Computed values

GaN2Ta (P63/mmc); HSE06; E_form -0.64 eV atom⁻¹
BeCrLuO4 (Pnma); r²SCAN; E_form -2.92 eV atom⁻¹
BF7S (Cmc21); r2SCAN+rVV10; E_form -2.37 eV atom⁻¹; vs lab value: BF7S (phase not stated): formation enthalpy = -2025 kJ/mol (298 K)
BaNbO6Ta (P-3); r2SCANh; E_form -3.20 eV atom⁻¹
Ce2Dy6Lu4Pt3Al2Sn7O42 (P-3m1); r²SCAN; E_form -2.76 eV atom⁻¹
Li3N9Y2Zr5 (R3m); GGA-PBEsol; E_form -1.59 eV atom⁻¹
Ga4GeIn4SiTe8 (P-4); r2SCAN+rVV10; E_form -0.34 eV atom⁻¹
Cd2GeMgSe2Te2 (P3m1); r2SCAN+rVV10; E_form -0.57 eV atom⁻¹